DFT results

Calculations on interstitial H in a non-crystalline In-Hf-Zn mixed oxide (In:Hf:Zn = 3:1:2 by moles of metal) (realization no. 1 of the 145-atom cell) with r2SCAN + transition-state theory (remark: a learned potential made the glass; the activation energy is too high, to judge by measurements on In-Ga-Zn oxides) yield a common logarithm of the defect's diffusion coefficient in cm² s⁻¹, charge state +1, 100 °C of -16.6, a common logarithm of the defect's diffusion coefficient in cm² s⁻¹, charge state +1, 200 °C of -13.5, a common logarithm of the defect's diffusion coefficient in cm² s⁻¹, charge state +1, 300 °C of -11.5 and a common logarithm of the defect's diffusion coefficient in cm² s⁻¹, charge state +1, 400 °C of -10.1.
Calculations on hydrogen interstitial (H_i) in amorphous In-Ga oxide with In:Ga = 1:5 (realization no. 2 of the 180-atom cell) with DD-PBE0 + transition-state theory with r2SCAN prefactors (remark: a learned potential made the glass; the activation energy is too high, to judge by measurements) yield a common logarithm of the defect's diffusion coefficient in cm² s⁻¹, charge state +1, 200 °C of -15.1, a common logarithm of the defect's diffusion coefficient in cm² s⁻¹, charge state +1, 300 °C of -12.8 and a common logarithm of the defect's diffusion coefficient in cm² s⁻¹, charge state +1, 400 °C of -11.1.
Calculations on O vacancy in amorphous In–Zn–O with a cation ratio In:Zn of 1:3 (mean of the samples) with HSE06 (relaxed in HSE06) + transition-state theory with r2SCAN prefactors (remark: a learned potential made the glass; not checked against measurements) yield a common logarithm of the defect's diffusion coefficient in cm² s⁻¹, charge state +2, 100 °C of -19.5, a common logarithm of the defect's diffusion coefficient in cm² s⁻¹, charge state +2, 200 °C of -15.6, a common logarithm of the defect's diffusion coefficient in cm² s⁻¹, charge state +2, 300 °C of -13.1 and a common logarithm of the defect's diffusion coefficient in cm² s⁻¹, charge state +2, 400 °C of -11.4.
With DD-PBE0 + transition-state theory with r2SCAN prefactors, we obtain for interstitial H in a non-crystalline In-Ga-Zn mixed oxide (In:Ga:Zn = 2:1:1 by moles of metal) (mean of the samples) (remark: a learned potential made the glass; the activation energy is too high, to judge by measurements) a common logarithm of the defect's diffusion coefficient in cm² s⁻¹, charge state +1, 100 °C of -18.3 and a common logarithm of the defect's diffusion coefficient in cm² s⁻¹, charge state +1, 200 °C of -14.7.
Calculations on interstitial H in amorphous In-Ga oxide (In:Ga = 1:1) (180-atom sample no. 4) with HISS + transition-state theory with r2SCAN prefactors (remark: a learned potential made the glass; the activation energy is too high, to judge by measurements) yield a log₁₀(D / cm² s⁻¹) at 100 °C for EF = E_CBM, including trapping at q = -1 of -19.6, a log₁₀(D / cm² s⁻¹) at 200 °C for EF = E_CBM, including trapping at q = -1 of -15.8, a log₁₀(D / cm² s⁻¹) at 300 °C for EF = E_CBM, including trapping at q = -1 of -13.3 and a log₁₀(D / cm² s⁻¹) at 400 °C for EF = E_CBM, including trapping at q = -1 of -11.5.
Calculations on interstitial H in amorphous InGaZnO₄ (cooling rate of 3 × 10¹² K/s) (realization no. 2 of the 168-atom cell) with HSE06 (relaxed in HSE06) + transition-state theory with r2SCAN prefactors (remark: a learned potential made the glass; the activation energy is too high, to judge by measurements) yield a common logarithm of the defect's diffusion coefficient in cm² s⁻¹, charge state +1, 100 °C of -17.9 and a common logarithm of the defect's diffusion coefficient in cm² s⁻¹, charge state +1, 200 °C of -14.4.
With HSE06 (relaxed in HSE06) + transition-state theory with r2SCAN prefactors, we obtain for interstitial H in amorphous In2O3 (in cells of 150 atoms) (mean of the samples) (remark: a learned potential made the glass; the activation energy is too high, to judge by measurements on In-Ga-Zn oxides) a log₁₀(D / cm² s⁻¹) at 100 °C for EF = E_CBM, including trapping at q = -1 of -18.3, a log₁₀(D / cm² s⁻¹) at 200 °C for EF = E_CBM, including trapping at q = -1 of -14.7, a log₁₀(D / cm² s⁻¹) at 300 °C for EF = E_CBM, including trapping at q = -1 of -12.3 and a log₁₀(D / cm² s⁻¹) at 400 °C for EF = E_CBM, including trapping at q = -1 of -10.7.
Calculations on hydrogen interstitial (H_i) in amorphous Sn-Zn oxide with Sn:Zn = 1:1 (realization no. 4 of the 155-atom cell) with DD-PBE0 + transition-state theory with r2SCAN prefactors (remark: a learned potential made the glass; the activation energy is too high, to judge by measurements on In-Ga-Zn oxides) yield a log₁₀(D / cm² s⁻¹) at 200 °C for EF = E_CBM, including trapping at q = -1 of -14.6.